{"compound": "tetragonal Cr5Mn4", "space_group": "I4/mmm, no. 139", "method": "r²SCAN", "DOS at EF [per eV per atom]": 0.65}
{"compound": "orthorhombic Cs4Au3As", "space_group": "Pmm2, no. 25", "method": "r²SCAN", "DOS at EF [per eV per atom]": 0.11}
{"compound": "orthorhombic YIrZn", "space_group": "Cmcm, no. 63", "method": "r²SCAN", "DOS at EF [per eV per atom]": 0.47}
{"compound": "tetragonal VPdCu", "space_group": "P4/nmm, no. 129", "method": "r²SCAN", "DOS at EF [per eV per atom]": 0.57}
{"compound": "tetragonal PrPt3B", "space_group": "P4mm, no. 99", "method": "r²SCAN", "DOS at EF [per eV per atom]": 0.12}
{"compound": "orthorhombic Fe3Al2Si4", "space_group": "Cmcm, no. 63", "method": "r²SCAN", "DOS at EF [per eV per atom]": 0.17}
{"compound": "cubic Ca2Pt2O7", "space_group": "Fd-3m, no. 227", "method": "r²SCAN", "DOS at EF [per eV per atom]": 0.49}
{"compound": "tetragonal Sr2Pd3AgGa4", "space_group": "P-4m2, no. 115", "method": "r²SCAN", "DOS at EF [per eV per atom]": 0.49}